Within r2SCAN, a neutral Al vacancy defect (site 3 of 4) in Al2InSb3 (space group Pm, #6) (24-atom supercell, referenced to the pure elements) (remark: doubtful) is found to have a defect formation energy of 2.67 eV.
Neutral antisite Sb on the Ga sublattice (site 1 of 6) in Ga6InP3Sb4 (space group Cm, #8) (42-atom supercell, referenced to the pure elements) was studied in r2SCAN, where its defect formation energy equals 1.69 eV.
A neutral Ca vacancy in CaMnAsH (space group P4/nmm) (32-atom cell, from the pure elements) was studied in SOGGA (remark: doubtful: it includes the strain energy of another functional's geometry), where its defect formation energy equals 3.72 eV.
A neutral Se vacancy defect (4-fold site) in a sheet of hafnium triselenide (hafnium-rich, 32 atoms/cell) was studied in TM (remark: doubtful: it includes the strain energy of another functional's geometry), where its defect formation energy equals 1.78 eV.
A neutral Ga-on-Ir antisite in La2Ir3Ga (space group R-3m) (24-atom cell, from the pure elements) was studied in BEEF-vdW (remark: doubtful: it includes the strain energy of another functional's geometry), where its defect formation energy equals 0.70 eV.
The neutral B interstitial in Co3Ta4 (space group P6/mmm, #191) (cobalt-rich, 28 atoms/cell) was studied in r2SCAN+rVV10, where its defect formation energy equals 0.32 eV.
The neutral C interstitial in Co3ZrSi2 (space group P6/mmm, #191) (36-atom supercell, referenced to the pure elements) was studied in PBEsol, where its defect formation energy equals 1.36 eV.
A neutral Cd vacancy defect in SnCdRb2 (space group Cmcm, #63) (32-atom supercell, referenced to the pure elements) was studied in HSE06 (remark: doubtful: it includes the strain energy of another functional's geometry), where its defect formation energy equals 1.49 eV.
Within PBEsol, a neutral Sn vacancy defect (4-fold site) in Sn12AuPd6 (space group R-3, #148) (38-atom supercell, referenced to the pure elements) (remark: doubtful) is found to have a defect formation energy of 1.41 eV.
Within r2SCAN, a neutral Ir vacancy defect in iridium monoboride (space group P6_3/mmc, #194) (iridium-rich, 32 atoms/cell) is found to have a defect formation energy of 1.91 eV.
Within r2SCAN, a neutral Pt-on-Th antisite in ThPtIn (space group P-62m) (27-atom cell, from the pure elements) is found to have a defect formation energy of 2.31 eV.
Within PBEsol, neutral antisite Pt on the Ag sublattice in AgPt7 (space group Fm-3m, #225) (silver-rich, 32 atoms/cell) is found to have a defect formation energy of 0.33 eV.